With DFT (LDA), we obtain for SnGe2O6 in C2 (+2% biaxial strain in the (010) plane, other dimensions held) (remark: doubtful: it relaxed to a cell whose proportions differ from the given one's by over 8%) a hole effective mass mh* harmonically averaged over directions of 3.443 mₑ, a strain energy of 3.078 meV/atom and an avg. in-plane stress (+ = tension) of 1.836 GPa. With DFT (LDA), we obtain for trigonal Mo₂SSe₃ in P3m1, no. 156 (+2.4% [0001] uniaxial strain) a hole effective mass mh* harmonically averaged over directions of 1.320 mₑ. Calculations on Mg2CdHgTe4 in Cm with DFT-PBE yield a hole effective mass mh* harmonically averaged over directions of 0.233 mₑ. With DFT-r2SCAN, we obtain for monoclinic Zn₂Cd₂SSe₃ in Pm, no. 6 a hole effective mass mh* harmonically averaged over directions of 0.350 mₑ. With PBE+D3(BJ), we obtain for trigonal Ga₈TeSe₇ in P3m1, no. 156 a hole effective mass mh* harmonically averaged over directions of 0.273 mₑ. Calculations on orthorhombic TiHfO₄ in Pmn2₁, no. 31 (P = 4 GPa) with vdW-DF-C09 yield a hole effective mass mh* harmonically averaged over directions of 1.913 mₑ. With rVV10, we obtain for SnBiSbS4 in R3m (remark: doubtful) a hole effective mass mh* harmonically averaged over directions of 0.331 mₑ. With DFT (LDA), we obtain for GaInBN3 in Amm2 (remark: doubtful) a hole effective mass mh* harmonically averaged over directions of 0.421 mₑ. With DFT-r2SCAN, we obtain for wurtzite ZnTe in P63mc a hole effective mass mh* harmonically averaged over directions of 0.284 mₑ. As measured, ZnTe (phase not stated) has a hole mass of 0.6 m_e (300 K, zincblende and wurtzite not distinguished). With DFT-PBE, we obtain for orthorhombic ScLaO₃ in Pnma, no. 62 (at the lattice parameters of LaYO₃) a hole effective mass mh* harmonically averaged over directions of 1.619 mₑ. Calculations on a nanosheet of Sb₂O₂ClBr with DFT (LDA) (remark: doubtful) yield a hole effective mass mh* harmonically averaged over directions of 0.657 mₑ. Calculations on tetragonal NbInO₄ in P-4m2, no. 115 with DFT-r2SCAN yield a hole effective mass mh* harmonically averaged over directions of 1.545 mₑ. Calculations on Pb4Nb2O9 in P-3m1 with DFT-r2SCAN yield a hole effective mass mh* harmonically averaged over directions of 1.538 mₑ. Calculations on trigonal ZnMgO₂ in P3m1, no. 156 (+3% isotropic strain within the (0001) plane) with DFT (LDA) yield a hole effective mass mh* harmonically averaged over directions of 1.168 mₑ, a strain energy of 11.20 meV/atom and an avg. in-plane stress (+ = tension) of 4.538 GPa. Calculations on rhombohedral SnCs₂Br₃I₃ in R3m, no. 160 with DFT-r2SCAN yield a hole effective mass mh* harmonically averaged over directions of 0.862 mₑ. Calculations on trigonal TiSiC₂ in P3m1, no. 156 (-1.5% isotropic strain within the (0001) plane) with optB88-vdW yield a hole effective mass mh* harmonically averaged over directions of 0.715 mₑ. Calculations on ScPb2TaO6 in Pmm2 with DFT-PBE (remark: doubtful) yield a hole effective mass mh* harmonically averaged over directions of 0.529 mₑ. With vdW-DF, we obtain for W3MoSe8 in Pmm2 (+1.5% biaxial strain in the (010) plane, other dimensions held) a hole effective mass mh* harmonically averaged over directions of 0.770 mₑ. With DFT-r2SCAN, we obtain for wurtzite AlN in P6₃mc, no. 186 (ε = +1% along [0001], all other strain components zero) a hole effective mass mh* harmonically averaged over directions of 0.678 mₑ. With DFT-PBE, we obtain for rhombohedral TiHfPb₂O₆ in R3m, no. 160 a hole effective mass mh* harmonically averaged over directions of 0.648 mₑ. Calculations on alpha-CdSO₄ (biaxially strained by +3% in the (100) plane, cell otherwise fixed) with DFT-PBE (remark: doubtful) yield a hole effective mass mh* harmonically averaged over directions of 6.364 mₑ. With DFT-PBE, we obtain for tetragonal TiAl₂PbO₆ in I-42m, no. 121 (P = 15 GPa) a hole effective mass mh* harmonically averaged over directions of 0.759 mₑ. Calculations on monoclinic H₄MnO₂BrCl in Cm, no. 8 (+1% [010] uniaxial strain) with DFT-PBE (remark: doubtful) yield a hole effective mass mh* harmonically averaged over directions of 2.055 mₑ. With DFT-PBE, we obtain for monoclinic HgCd₂BeTe₄ in Pm, no. 6 a hole effective mass mh* harmonically averaged over directions of 0.143 mₑ.